{"compound": "reaction Ru(chd)(CO)3* → Ru(cyclo[CH2CHCHCHCHCH])(CO)3* + H* on Ru(0001)", "system": "chd: 1,3-cyclohexadiene", "method": "rev-vdW-DF2", "C-H distance in the transition state (breaking bond) [Å]": 1.42, "magnitude of the transition state's imaginary frequency (rigid slab) [cm-1]": 760, "net Bader charge on the adsorbate in the transition state [e]": -1.11, "zero-point correction to the forward barrier [eV]": -0.24}
{"compound": "formation of cyclo[C(CH2CH3)CH2CH2CHCH]* and H* from cyclo[C(CH2CH3)CH2CH2CH2CH]* on the Co(0001) facet", "method": "rev-vdW-DF2", "C-H distance in the transition state (breaking bond) [Å]": 1.51, "magnitude of the transition state's imaginary frequency (rigid slab) [cm-1]": 852, "net Bader charge on the adsorbate in the transition state [e]": -0.43, "zero-point correction to the forward barrier [eV]": -0.13}